Simulation summary

1. zinc blende silicon carbide, interstitial Cr atom, charge +1, 5 unpaired electrons, no free-carrier scattering, 1e20 defects/cm³: HSE06 (partly with r²SCAN force constants) + T-matrix and Boltzmann transport (remark: the same calculation in r2SCAN missed its lab check on dopants that give free carriers; the defect's scattering is probably a little low; leaves out scattering by the defect's spin or reorientation; may not be converged in the phonon mesh) κ_L reduction at 300 K 58 %, thermal resistivity increment ΔW (300 K) 2.6 m K/kW